[PBEsol] MgTi5Al2 (Cmmm): density of states within about 0.4 eV of the Fermi level = 1.072 states/eV per atom, shear modulus (Hill average) = 51.85 GPa, Young's modulus (Hill average) = 133.6 GPa, highest zone-centre vibration of the computed cell = 332.2 cm⁻¹, energy of mixing from Ti3Al and Mg3Al in the I4/mmm structure = 49.21 meV/atom, Poisson's ratio (Hill average) = 0.288
[r2SCAN+D3(BJ)-ATM] orthorhombic Zr2NbIr (Ama2, #40): density of states within about 0.2 eV of the Fermi level = 0.917 states/eV per atom
[PET-MAD-S 1.6 (machine-learned potential)] rhombohedral Li5Cl4F (R-3m, #166): lowest optical phonon at the zone centre (negative if imaginary) = -131.2 cm⁻¹
[PBEsol] Nb2PdSi2 (Immm), +1.5% uniaxial strain along [100]: lowest optical phonon at the zone centre (negative if imaginary) = 116.3 cm⁻¹
[r2SCAN] Ti3ZnAl2 (P4/mmm): density of states within about 0.4 eV of the Fermi level = 0.848 states/eV per atom
[PBEsol] trigonal MgCd3S3Se (P3m1, #156), +2.4% biaxial strain in the (0001) plane (remark: doubtful): mean electronic relative permittivity = 5.962, long-wavelength refractive index (mean over directions) = 2.442
[PBEsol] HfO2 (P42/nmc), -1.5% biaxial strain in the (110) plane: calculated band gap = 4.54 eV [measured: unstrained HfO2 (monoclinic, P21/c): band gap = 5.7 eV]
[SevenNet-0 (machine-learned potential)] Ba3Hf2TiO9 (P-3m1): formation energy = -3.32 eV/atom
[r2SCAN+rVV10] tetragonal Ba2CuO2Se (P4/mmm, #123) (remark: doubtful): density of states within about 0.4 eV of the Fermi level = 0.352 states/eV per atom
[HSE06] arsenopyrite-type FeAsTe: volume = 17.6 Å³/atom
[HSE06] monoclinic PbS (P2_1/m, #11): calculated band gap = 1.45 eV [measured: PbS (Fm-3m): band gap = 0.4 eV (298 K)]
[HSE06] orthorhombic W3TaRh2 (Fmm2, #42): volume = 15.9 Å³/atom